tetragonal MgSO4 (I-4, no. 82), +1% uniaxial strain parallel to [001] | OFR2 | calculated band gap: 5.7 eV